Formula; Space group; System; Functional; Remark; Surface formation energy [J m⁻²]
tetragonal AgCoZr₄(110) surface; P4/mmm, No. 123; 9.0 Å thick layer; vdW-DF-C09; doubtful: it includes the strain energy of another functional's geometry; 2.11